First-principles data

According to DD-PBE0 on HSE06 geometries, a substitutional Mg impurity at the Si site adjacent to a C self-interstitial in 4H-SiC (P63mc, No. 186) (4H, Si(k) site, q = +1, S = 1/2, approx. Cs symmetry) has a spin population summed over all C atoms of 0.79 electrons, a spin population summed over all Mg atoms of 0.02 electrons and a spin population summed over all Si atoms of 0.19 electrons.